Simulation summary

Compound	Case	Method	Remark	Result
gaseous SnMe3(dmae)	name: (2-dimethylaminoethoxo)trimethyltin	ωB97M-V//ωB97X-D3(BJ)	not checked against measurements; the ion is at best metastable	anion vertical detachment energy 1.43 eV
gaseous SeOCl	name: chlorooxoselenium	ωB97M-V//ωB97X-D3(BJ)	not checked against measurements; a ground state's spin is unsure; spin-contaminated	anion vertical detachment energy 4.32 eV
gaseous ZnEtI	name: ethyliodozinc	ωB97M-V//ωB97X-D3(BJ)	not checked against measurements; probably a little low, as the bonds to iodine come out too short	anion vertical detachment energy 1.41 eV
gaseous IrCp(CO)	name: carbonyl(cyclopentadienyl)iridium	PBE0-D3(BJ)//ωB97X-D3(BJ)	not checked against measurements	anion vertical detachment energy 1.74 eV
gaseous Fe(chd)(CO)2	name: dicarbonyl(1,3-cyclohexadiene)iron	r2SCAN-D4//ωB97X-D3(BJ)	not checked against measurements	anion vertical detachment energy 2.21 eV
gaseous Si(SiMe3)F3	name: trifluoro(trimethylsilyl)silane	r2SCAN-D4//ωB97X-D3(BJ)	not checked against measurements; the ion is at best metastable	anion vertical detachment energy 1.11 eV
gaseous TeCl(SMe)	name: chloro(methanethiolato)tellurium	ωB97M-V//ωB97X-D3(BJ)	not checked against measurements; spin-contaminated	anion vertical detachment energy 3.30 eV
gaseous HfI(NMe2)3	name: tris(dimethylamido)iodohafnium	PBE0-D3(BJ)//ωB97X-D3(BJ)	not checked against measurements; probably a little low, as the bonds to iodine come out too short; the ion is at best metastable	anion vertical detachment energy 1.01 eV
gaseous HfCl(OEt)	name: chloro(ethoxo)hafnium	r2SCAN-D4//ωB97X-D3(BJ)	not checked against measurements	anion vertical detachment energy 0.89 eV
gaseous FeBr(CO)3	name: bromotricarbonyliron	ωB97M-V//ωB97X-D3(BJ)	not checked against measurements	anion vertical detachment energy 3.03 eV
gaseous GeMe3(NCO)	name: (isocyanato)trimethylgermane	ωB97M-V//ωB97X-D3(BJ)	not checked against measurements; the ion is at best metastable	anion vertical detachment energy 1.07 eV
gaseous GeMe3Br	name: bromotrimethylgermane	PBE0-D3(BJ)//ωB97X-D3(BJ)	not checked against measurements; the ion is at best metastable	anion vertical detachment energy (the anion is in loosely held pieces) 3.33 eV
gaseous Hf(CF3)(OMe)3	name: trimethoxo(trifluoromethyl)hafnium	ωB97M-V//ωB97X-D3(BJ)	not checked against measurements; the ion is at best metastable	anion vertical detachment energy 1.38 eV
gaseous NCl3	name: nitrogen trichloride	ωB97M-V//ωB97X-D3(BJ)	not checked against measurements; spin-contaminated	anion vertical detachment energy (the anion is much stretched) 3.62 eV
gaseous CoMe(CO)3	name: tricarbonyl(methyl)cobalt	PBE0-D3(BJ)//ωB97X-D3(BJ)	not checked against measurements	anion vertical detachment energy 2.24 eV
gaseous AuMe3(PMe3)	name: trimethyl(trimethylphosphine)gold	B2GP-PLYP-D3(BJ)//ωB97X-D3(BJ)	not checked against measurements; the ion is at best metastable	anion vertical detachment energy (the anion is in loosely held pieces) 1.76 eV